## amorphous Ga-Zn-O with Ga:Zn = 2:1, Zn atom (bonded to 4 O at 1.90 to 1.97 Å), defect-free, quenched sample 8
r2SCAN with semicore states results
remark: such values missed their lab check; a learned potential made the glass
C_Q (e²qQ/h) of ⁶⁷Zn: 19.5 MHz

## α-cristobalite SiO2(101) surface with 4.9 single silanol groups/nm², reaction O-Al(OMe)2* + H2O → O-Al(OH)(OMe)* + MeOH (co-reactant's ligand exchange; following O-H* + Al(OMe)3 → O-Al(OMe)2* + MeOH; the grafted Al is bonded to one O and one OH of the surface), 1.63 nm² cell
HSE06-D3(BJ)//r2SCAN+rVV10 results
remark: r2SCAN+rVV10 missed its lab check on barriers; the path ends above the lowest product, and the step's own rise may be far lower
largest energy rise from any state to any later state along the reaction coordinate, including product desorption: 2.03 eV